{"formula": "spinel Al2CdS4", "sg": "Fd-3m", "lab value": "Al2CdS4 (tetragonal, I-4): band gap = 4.2 eV (approximate)", "xc": "HSE06@PBE", "theoretical Eg^dir [eV]": 3.497}
{"formula": "rhombohedral AlScY2N4", "sg": "R-3m", "case": "+1.5% equibiaxial strain in (10-10)", "xc": "HSE06 hybrid DFT", "theoretical Eg^dir [eV]": 2.376}